transition-state theory on r²SCAN+rVV10 run on hydrogenated amorphous silicon carbon nitride (SiCN:H) with 39 at.% H (model composition Si36N22C28H54), reaction Si-N + CH3OH → Si-OCH3 + H-N of one molecule with one Si-N bond, one site selected for a low-lying product, d(Si–N) = 1.79 Å, ∠Si–N–Si = 112° and 127° involving this bond, attacked Si with 4 N neighbors, leaving N with 3 Si (remark: not checked against measurements; the glass is a bond-switching model; no tunnelling or back reaction) finished: log10 of the prefactor in s⁻¹ (including the zero-point term, 25 °C) = 12.0, log10 of the rate constant in s⁻¹ (once the molecule is beside the bond, 400 °C) = -17.6, log10 of the rate per bond in s⁻¹ (in equilibrium with the gas at 1 bar, 400 °C) = -21.0, log10 of the prefactor in s⁻¹ (including the zero-point term, 400 °C) = 10.9, log10 of the rate constant in s⁻¹ (once the molecule is beside the bond, 900 °C) = -5.8, log10 of the rate per bond in s⁻¹ (in equilibrium with the gas at 1 bar, 900 °C) = -10.5
RPBE//r²SCAN+rVV10 run on a-SiO2 with 4.1 OH/nm², reaction O-H* + SiMe3(NHSiMe3) → O-SiMe3* + SiMe3(NH2) (first ligand exchange), slab model with a 1.45 nm² lateral cell (remark: r2SCAN+rVV10 missed its lab check on barriers; one patch of a glass that a learned potential made) finished: activation barrier (from an intermediate) = 0.77 eV, transition-state energy (relative to the separated reactants) = 0.91 eV, reverse barrier (from the adsorbed products) = 0.87 eV, overall barrier (largest rise from any state to a later one, desorption included) = 0.91 eV
PBE0-D3(BJ) on r²SCAN+rVV10 geometries run on PSG with a 1:8 P:Si atomic ratio (modeled as Si32P4O74), reaction P-O + HF → P-F + H-O of one molecule with one P-O bond, lowest among the bonds of this kind examined (remark: barely checked against measurements; the glass is a bond-switching model; probably about 0.2 eV too low, to judge by coupled cluster on molecules; a higher saddle may lie on the way; the H passes by way of another atom) finished: transition-state energy (relative to the free gas and the empty glass) = 0.54 eV
hybrid DFT (HSE06) run on interstitial fluorine in amorphous indium zinc oxide (In:Zn = 1:2), Fermi level at the conduction band edge, relative to ½F2 (remark: a learned potential made the glass; not checked against measurements) finished: standard deviation over sites of the formation energy (charge -1) = 0.23 eV
harmonic transition-state theory on rev-vdW-DF2 run on surface reaction CoHCl* + H* ⟶ CoCl* + H2* on the Al/Co-terminated CoAl(110) slab (remark: this method missed its lab check on barriers; the program warned about an electronic state; only an estimate, as no saddle converged) finished: log10 of the forward rate constant in s⁻¹ (200 °C, per site at unit coverages) = 0.8, log10 of the forward rate constant in s⁻¹ (300 °C, per site at unit coverages) = 2.9, log10 of the forward rate constant in s⁻¹ (400 °C, per site at unit coverages) = 4.4, log10 of the backward rate constant in s⁻¹ (300 °C, per site at unit coverages) = 9.8
ωB97X-D3(BJ) run on gas-phase reaction Si(CH3)3(OCH3) + Si(OH)(OSiH3)3 → Si(OH)(CH3)3 + Si(OCH3)(OSiH3)3, second reactant: a molecular model of a lone silanol; surface modeled: silica finished: Si-O distance (reacting bond in the first reactant) = 1.66 Å, Si-O Mayer bond order (reacting bond in the first reactant) = 1.12, Hirshfeld charge on the Si in the first reactant = 0.43 e, Si-O distance (reacting bond in the second reactant) = 1.63 Å, Si-O Mayer bond order (reacting bond in the second reactant) = 1.34, Hirshfeld charge on the Si at the reaction site in the second reactant = 0.61 e
HSE06 on r²SCAN geometries run on amorphous In-Ga-Zn oxide (In:Ga:Zn = 2:1:1), O atom (bonded to 2 In and 2 Zn; 2.95 Å from the defect) at interstitial H (charge -1; as a hydroxyl; nearest metals Ga at 2.3 Å, Ga at 2.4 Å, Zn at 2.6 Å, Zn at 2.6 Å and Zn at 2.6 Å) (remark: such values missed their lab check; a learned potential made the glass; it may ionize in a larger cell; metals trap two of the electrons, and in HSE06 such forms are almost never as stable as charge +1) finished: quadrupole coupling C_Q of ¹⁷O = -1.55 MHz
DFT (r2SCAN) run on NiSi2 (space group Fm-3m, no. 225), free-standing [110] nanowire (d = 1.97 nm), longitudinal transport at 300 K, one 89-atom Ni30Si59 unit per period (remark: not checked against measurements; the k-mesh may miscount a channel) finished: ballistic conductance = 21.1 G₀, ballistic conductance per cross-sectional area = 0.537 ×10¹⁵ S/m², ratio to the bulk's ballistic conductance per area = 0.974, ratio to the bulk's conductivity (at the same constant relaxation time) = 0.823
HSE06 on r²SCAN geometries run on SnO2 (space group P42/mnm) with 3.12% of the Sn atoms replaced by Ta (8.6×10²⁰ cm⁻³), regularly spaced neutral dopants, constrained to the pristine r2SCAN cell, no SO coupling (remark: not checked against measurements; the Fermi level is uncertain) finished: Fermi level above the conduction band edge = 1.118 eV
hybrid DFT (HSE06) run on β-Ga2O3, Fe_Ga, charge +1, spin 2, on the Ga site with 6 O at a mean 2.00 Å, about C1 symmetry, nucleus: O with 2 Ga at 1.84 to 1.94 Å and 1 Fe at 1.96 Å, 1.96 Å from the atom with the most spin (remark: the ground state is unsure) finished: net p spin on the atom (in its PAW sphere) = 0.151 electrons
RPBE//r²SCAN+rVV10 run on OH-terminated a-Ta2O5 with 4.7 HF/nm² adsorbed (rearranged structure), periodic surface cell, 1.27 nm² in area (remark: a rebuilt layer, which a real surface needn't reach; one patch of a glass that a learned potential made) finished: shift of the vacuum level from the unmodified surface (against the potential deep in the slab) = 0.86 eV
HSE06+D3(BJ)//r²SCAN+rVV10 run on 6-atom Mo cluster on bare Si0.5Ge0.5(100), with buckled dimers (p(2×2)), most stable structure located, not reacted with the substrate (remark: the same calculation in r2SCAN+rVV10 missed its lab check; may include a change of the surface itself; an atom lies within the surface; a much lower form may have been missed; a larger cell may hold a lower, longer shape; rests on an intact structure that is metastable against reacting with the surface; the program warned about an electronic state) finished: energy to split into adsorbed clusters of 4 and 2 atoms = 0.82 eV